Calculated properties

1. Ge-H bond cleavage in Ge(SiH3)(OH)2-H (SiGe cluster model) by aqueous HF, direct mechanism with no adduct intermediate, 3 additional explicit waters, etchant concentration 1 mol/L: ωB97M-V/C-PCM//B3LYP-D4 (remark: this method missed its lab check) relative Gibbs energy of the pre-reactive complex (25 °C, separated reactants as zero) 15.6 kJ/mol, relative Gibbs free energy of the TS for Ge–F formation, Ge–H cleavage and H transfer at 25 °C (separated reactants = 0) 110.6 kJ/mol, ΔGPC relative to isolated reactants (T = 25 °C) -19.2 kJ/mol
2. NH2O⁻ attack on Si(OH)3-OH in aqueous solution with Si–O bond cleavage, 3 extra explicit H2O, [etchant] = 1 M, associative pathway: r2SCAN-D4/SMD//B3LYP-D4 (remark: this method missed its lab check) relative Gibbs energy of the pre-reactive complex (25 °C, separated reactants as zero) -32.7 kJ/mol, Gibbs free energy of the first transition state (Si-O bond formation) relative to the separated reactants at 25 °C 12.3 kJ/mol, ΔG(INT) vs. separated reactants (adduct, 25 °C) 7.6 kJ/mol, free energy of the second transition state (Si–O bond breaking) relative to the isolated reactants at 25 °C 40.1 kJ/mol, ΔGPC relative to isolated reactants (T = 25 °C) -12.1 kJ/mol
3. the aqueous cleavage of the Si-O bond of Si(OPO(OH)2)(OSiH3)2-OSiH3 (a cluster model of SiO2) by water, 3 further explicit waters, in pure water, associative path: ωB97M-V/C-PCM//B3LYP-D4 (remark: this method missed its lab check) relative Gibbs energy of the pre-reactive complex (25 °C, separated reactants as zero) -19.6 kJ/mol, Gibbs free energy of the first transition state (Si-O bond formation) relative to the separated reactants at 25 °C 25.3 kJ/mol, G_rel of the 1st intermediate (adduct, T = 25 °C, referenced to separated reactants) 24.4 kJ/mol, relative Gibbs energy of TS2 (hydrogen transfer, 25 °C, separated reactants as zero) 32.0 kJ/mol, G(INT2, adduct) − G(separated reactants) at 25 °C 29.9 kJ/mol, G_rel of the 3rd intermediate (adduct, T = 25 °C, zero at isolated reactants) 40.4 kJ/mol
4. aqueous-phase Si-N cleavage by HF + HCl in Si(NH2)3-NH2 (SiN cluster model), reactants plus 3 explicit H2O, preformed etchant complex conc. 1 M, associative mechanism: DLPNO-CCSD(T)/CBS//B3LYP-D4 plus ωB97M-V/SMD solvation (remark: this method missed its lab check) relative Gibbs energy of the pre-reactive complex (25 °C, separated reactants as zero) -43.2 kJ/mol, Gibbs free energy of the first transition state (Si-F bond formation) relative to the separated reactants at 25 °C -27.8 kJ/mol, G_rel of the 1st intermediate (adduct, T = 25 °C, referenced to separated reactants) -135.4 kJ/mol, G(INT2, adduct) − G(separated reactants) at 25 °C -136.4 kJ/mol, free energy of the second transition state (Si–N bond breaking) relative to the isolated reactants at 25 °C -93.2 kJ/mol, ΔGPC relative to isolated reactants (T = 25 °C) -168.2 kJ/mol
5. hydrolysis of the In–N bond in the InN cluster model In(OH)F(H2O)-NHIn(OH)2(H2O) by H2O in aqueous solution, 3 extra explicit H2O, pure water, hydrolysis reaction: PBE0-D3(BJ)/SMD//B3LYP-D4 (remark: this method missed its lab check; includes the metal's uptake of water; the metal may hold too few waters; forms with a further bridge, which can be much lower, were left out) relative Gibbs energy of the pre-reactive complex (25 °C, separated reactants as zero) -26.9 kJ/mol, Gibbs energy of activation Δ‡G from separated reactants (indium–nitrogen bond cleavage, T = 25 °C) 36.3 kJ/mol, ΔGPC relative to isolated reactants (T = 25 °C) -41.9 kJ/mol
6. hydrolytic cleavage of the silicon–oxygen bond of the SiO2 model compound Si(OH)2F-OSiH3 facilitated by aqueous HF, 3 extra explicit H2O, [etchant] = 1 M, associative pathway: DLPNO-CCSD(T)/CBS//B3LYP-D4 plus ωB97M-V/SMD solvation (remark: this method missed its lab check) relative Gibbs energy of the pre-reactive complex (25 °C, separated reactants as zero) 22.3 kJ/mol, G(TS1) − G(separated reactants) for Si–O bond formation with H transfer at 25 °C 76.5 kJ/mol, G_rel of the 1st intermediate (adduct, T = 25 °C, referenced to separated reactants) 72.9 kJ/mol, G(INT2, adduct) − G(separated reactants) at 25 °C 67.2 kJ/mol, ΔG(TS3, Si–O cleavage) vs. separated reactants at 25 °C 67.7 kJ/mol, ΔGPC relative to isolated reactants (T = 25 °C) 39.5 kJ/mol
7. the aqueous oxidation of the Si-Ge bond of SiH2(GeH3)-GeH3 (a cluster model of SiGe) by H2O2 with HCl, 3 further explicit waters, etchant at 1 mol/L, its parts already together, one-step oxidation: PBE0-D3(BJ)/SMD//B3LYP-D4 (remark: this method missed its lab check) relative Gibbs energy of the pre-reactive complex (25 °C, separated reactants as zero) 29.1 kJ/mol, Gibbs energy of the transition state relative to the separated reactants (Si-O forms, Ge-O forms, Si-Ge breaks, O-O breaks and H transfer, 25 °C) 121.9 kJ/mol, ΔGPC relative to isolated reactants (T = 25 °C) -380.2 kJ/mol
8. aqueous cleavage of the Si-O bond of C6H18O3Si3 (SMILES C[Si]1(C)O[Si](C)(C)[O:2][Si:1](C)(C)O1, between its mapped atoms) by acid hydrolysis with H3O⁺, 3 extra explicit H2O, [etchant] = 1 M, associative pathway: ωB97M-V/C-PCM//B3LYP-D4 (remark: this method missed its lab check; probably too high, as the hydronium must stay beside the bond) relative Gibbs energy of the pre-reactive complex (25 °C, separated reactants as zero) 42.4 kJ/mol, G(TS1) − G(separated reactants) for Si–O bond formation with H transfer at 25 °C 91.9 kJ/mol, G_rel of the 1st intermediate (adduct, T = 25 °C, referenced to separated reactants) 86.2 kJ/mol, G(INT2, adduct) − G(separated reactants) at 25 °C 85.2 kJ/mol, ΔG(TS2, Si–O cleavage + H transfer) vs. separated reactants at 25 °C 87.1 kJ/mol, ΔGPC relative to isolated reactants (T = 25 °C) 52.8 kJ/mol
9. the aqueous cleavage of the Ge-Si bond of Ge(OH)3-SiH3 (a cluster model of SiGe) by HF, 3 further explicit waters, etchant at 1 mol/L, associative path: LC-ωPBE-D3(BJ)/SMD//B3LYP-D4 (remark: this method missed its lab check) relative Gibbs energy of the pre-reactive complex (25 °C, separated reactants as zero) 25.8 kJ/mol, G_rel of the 1st intermediate (adduct, T = 25 °C, referenced to separated reactants) 47.3 kJ/mol, ΔG of the second intermediate vs. separated reactants (bond broken, new group bound to the center, 25 °C) 182.0 kJ/mol, ΔGPC relative to isolated reactants (T = 25 °C) -0.4 kJ/mol
10. Sn–O bond cleavage by F⁻ in the tin silicate cluster model Sn(OH)3-OSi(OH)3 in aqueous solution, 3 added explicit waters, c(etchant) = 1 mol/L, via initial addition of the new group to the metal: PBE0-D3(BJ)/SMD//B3LYP-D4 (remark: this method missed its lab check; includes the metal's uptake of water; the metal may hold too few waters; forms with a further bridge, which can be much lower, were left out) relative Gibbs energy of the pre-reactive complex (25 °C, separated reactants as zero) -27.1 kJ/mol, Gibbs free energy of the first transition state (Sn-F bond formation) relative to the separated reactants at 25 °C -8.5 kJ/mol, G(first intermediate) − G(separated reactants) at 25 °C (intermediate with the bond intact and a new non-water group on the metal) -57.6 kJ/mol, Gibbs energy ΔG at 25 °C of transition state 2 (2 hydrogen transfers) referenced to infinitely separated reactants -31.8 kJ/mol, relative Gibbs energy ΔG of INT2 (bond uncleaved, incoming non-water group bound to the metal, 25 °C, separated reactants as zero) -43.1 kJ/mol, ΔG(TS3, Sn–O cleavage) vs. separated reactants at 25 °C -28.4 kJ/mol
11. the aqueous cleavage of the Si-N bond of Si(NH2)2(OH)-NHSiH3 (a cluster model of silicon nitride) by F⁻, 3 further explicit waters, etchant at 1 mol/L, associative path: PBE0-D3(BJ)/SMD//B3LYP-D4 (remark: this method missed its lab check) relative Gibbs energy of the pre-reactive complex (25 °C, separated reactants as zero) 20.0 kJ/mol, Gibbs free energy of the first transition state (Si-F bond formation) relative to the separated reactants at 25 °C 54.7 kJ/mol, G_rel of the 1st intermediate (adduct, T = 25 °C, referenced to separated reactants) 36.2 kJ/mol, relative Gibbs energy of TS2 (hydrogen transfer, 25 °C, separated reactants as zero) 66.9 kJ/mol, G(INT2, adduct) − G(separated reactants) at 25 °C 64.5 kJ/mol, Gibbs energy of the third activated complex (breaking of the Si-N bond and transfer of H) minus that of the separated reactants at 25 °C 68.5 kJ/mol
12. aqueous cleavage of the Si-H bond of Si(OH)-H on an edge of a ten-atom cage cut from silicon and capped with H, as on a (100) face (a cluster model of silicon) by water, pure water, 3 explicit water molecules added, via the associative pathway: ωB97M-V/C-PCM//B3LYP-D4 (remark: this method missed its lab check) relative Gibbs energy of the pre-reactive complex (25 °C, separated reactants as zero) 14.7 kJ/mol, ΔG(INT) vs. separated reactants (adduct, 25 °C) 100.0 kJ/mol, free energy of the second transition state (Si–H bond breaking with 2 hydrogen transfers) with respect to the isolated reactants at 25 °C 121.3 kJ/mol, ΔGPC relative to isolated reactants (T = 25 °C) -59.5 kJ/mol